Calculations on La2TiO5 (space group Pnma) (face: (2 1 0), rich: O) with r2SCAN yield an E_surf of the energetically preferred (210) termination in the O-rich limit of 0.66 J/m2.